[Co(C2H7O7P2)(H2O)4]+ in aqueous media, octahedral, quartet, ligand bound by 2 phosphoryl O, protonated at alcohol O and phosphoryl O ×3; ligand, in any protonation state: 1-hydroxyethane-1,1-diphosphonate; ωB97M-V/SMD//B3LYP-D4 with no outer waters; lowest Wiberg bond order from Co to the ligand's phosphoryl O 0.16; highest Wiberg bond order from Co to the ligand's phosphoryl O 0.19; lowest Co–OH2 Wiberg bond index 0.12; maximum Co–OH₂ Wiberg bond index 0.17
aqueous [Co(C2H5O7P2)(H2O)4]⁻, octahedral, quartet, ligand bound by 2 phosphoryl O, protonated at alcohol O and phosphoryl O; ligand, in any protonation state: 1-hydroxyethane-1,1-diphosphonate; ωB97M-V/SMD//B3LYP-D4 with no outer waters; lowest Wiberg bond order from Co to the ligand's phosphoryl O 0.18; highest Wiberg bond order from Co to the ligand's phosphoryl O 0.21; lowest Co–OH2 Wiberg bond index 0.14; maximum Co–OH₂ Wiberg bond index 0.15